First-principles data

fluorinated wurtzite ZnO(10-10) (F coverage 11.9 nm⁻²), surface Zn atom (bonded to O and 2 F, and to O of the adsorbate; 0.9 Å below the adsorbate-free surface's top heavy atom; one of 2 alike) beside reacted acetylacetone (enol) (split into C5H7O2 (on Zn) and H (on O)), θ = 0.75 nm⁻² by HSE06 ΔSCF on r2SCAN+rVV10 geometries (remark: its lab check passed, but had no case like this; the surface is metastable, as it has a lower form; its calibration, in a metal, may not carry over; other products may be lower) -> binding energy Eb of the zinc 2p3/2 level with respect to the vacuum level of the surface without adsorbates (calibrated to one measured line) 1028.08 eV
bare Mo(110), Zn atom (bonded to 2 C, and to 4 Mo of the surface) of intact adsorbed ZnMe2, coverage 0.89 per nm² by PBEsol ΔSCF on r2SCAN+rVV10 geometries (remark: its lab check passed, but had no case like this; its calibration, in a metal, may not carry over; at best metastable, as a reacted form is lower) -> EB(Zn 2p3/2) (EF = 0, calibrated to one experimental line) 1021.24 eV
sphalerite-type ZnS(110) with one H2S for each top-layer Zn, one third of them dissociated into SH and H, Zn atom (in C2H5Zn; bonded to C, and to 3 S of the surface) of the adsorbed product of the step S-H* + ZnEt2 → S-ZnEt* + C2H6, θ = 0.82 nm⁻² by HSE06 ΔSCF on r2SCAN+rVV10 geometries (remark: its lab check passed, but had no case like this; the surface is metastable, as it has a lower form; its calibration, in a metal, may not carry over; the product may have lower forms) -> binding energy Eb of the zinc 2p3/2 level with respect to the vacuum level of the surface without adsorbates (calibrated to one measured line) 1025.92 eV